Calculated properties

Formula	Case	Functional	Remark	Result
α-aluminium oxide	pair made of a native oxygen interstitial and a chlorine dopant on an oxygen site, charge 0, spin 1/2, about C1 symmetry, nucleus: Al with 7 O at 1.87 to 2.18 Å, 1.95 Å from the atom with the most spin	PBEsol on HSE06 geometries	this charge is never the stable one	²⁷Al nuclear quadrupole coupling constant (NQCC) 2.69 MHz; Voronoi spin population of the atom -0.004 electrons
thermal ALD of Cu on Cu(111) from Cu(P(CH3)3)(acac), then NH3, then H2	doses: 10 Pa for 2 s then 100 Pa for 10 s then 100 Pa for 10 s, with 5 s purges, acac: acetylacetonate	a mean-field microkinetic model on r2SCAN+rVV10//rev-vdW-DF2 (worse than guessing on published processes)	this model missed its lab check; the model has no sink for the precursor's carbon, so any that stays limits growth; unlimited, CVD-like growth from an endless supply of gas	net growth per cycle (GPC) of Cu at 100 °C 28000 atoms/nm²
uncovered (110) face of molybdenum	Hf atom (bonded to 4 O, and to Mo of the surface) of intact adsorbed Hf(OiPr)4, surface coverage 0.65 nm⁻²	RPBE ΔSCF on r2SCAN+rVV10 geometries	not checked against measurements; less sure for a transition metal in a compound	core-level Hf 4f7/2 binding-energy shift (relative to Hf bonded to 4 O in gaseous Hf(OiPr)4, after adding the adsorbate-free surface's work function) -1.26 eV
a-Ga2O3	Ga atom (bonded to 4 O; 3.81 Å from the defect) at an O vacancy holding one H (charge +1; as H on metal; the missing O was bonded to 3 Ga; nearest metals Ga at 1.9 Å, Ga at 2.0 Å, Ga at 2.4 Å, Ga at 2.8 Å and Ga at 3.6 Å)	r²SCAN	not checked against measurements; a learned potential made the glass; without the cell's charged background, about 0.2 eV higher per unit of positive charge; with the core hole its sign may differ	initial-state gallium 1s core-electron binding energy minus its mean value in the film without defects 0.29 eV; initial-state Ga 1s core-level shift (CLS) from the same atom's binding energy in the pristine structure 0.19 eV
the reaction Ir(CH2CHCH2)3* + O* → Ir(CH2CHCH2)2(CH2CHCH)* + OH* on Ir(111) precovered with 7.4 O per nm²	1.61 nm² cell	r2SCAN+rVV10//rev-vdW-DF2	the same calculation in rev-vdW-DF2 missed its lab check on clean surfaces' barriers; the barrier may be far too high, as the path may not begin at the reactant's lowest pose; it binds differently on the clean surface; the clean surface's cell may differ in width	ΔETS relative to the clean surface (gas-phase reference for both) 1.28 eV
biaxially strained H-passivated Si(001)-2×1 (ε = −3.0%)	neutral Al atom on Si's site, A_cell = 2.22 nm²	HSE06-D3(BJ)//r2SCAN+rVV10	r2SCAN+rVV10 missed its lab check; its electronic state is in doubt	segregation energy from the ninth atomic layer to the top atomic layer (negative if favourable) -0.30 eV; layer-9-to-layer-3 segregation energy at a between-row site, negative for favourable segregation -0.27 eV; layer-9-to-layer-3 segregation energy at an under-row site, negative for favourable segregation 0.12 eV; E(layer 4, between dimer rows) − E(layer 9), negative if favorable -0.14 eV; segregation energy from the ninth atomic layer to the fourth atomic layer (under a dimer row), negative if favorable 0.19 eV; E(layer 6) − E(layer 9), negative if favorable 0.01 eV
bare rutile GeO2(110)	ordered monolayer of the thiol C10H5F17S (R-SH → RS* + H*, R = 1H,1H,2H,2H-perfluorodecyl, H* on a surface anion), 2.8 molecules per nm², 1 per cell	optB88-vdW on rev-vdW-DF2 geometries	this kind of calculation missed its lab check; sensitive to the slab's thickness; such changes were mostly too negative	work function change upon coating (vacuum level shift, no band bending) -0.74 eV
amorphous 3:1:2 indium-gallium-zinc oxide	Ga atom (with a share of the trapped electrons; neighbours O at 1.91, 1.91 and 1.93 Å; nearest metal Zn at 2.42 Å; 1.98 Å from the defect) at an O vacancy holding one H (charge -1; as H on metal; the missing O was bonded to 1 In, 1 Ga and 2 Zn; nearest metals Ga at 2.0 Å, Zn at 2.1 Å, Zn at 2.1 Å, In at 2.5 Å and Ga at 3.3 Å)	r²SCAN	a learned potential made the glass; it may ionize in a larger cell; metals trap two of the electrons, and in HSE06 such forms are almost never as stable as charge +1	sphere-projected s population difference for the same atom (defective minus defect-free) 0.13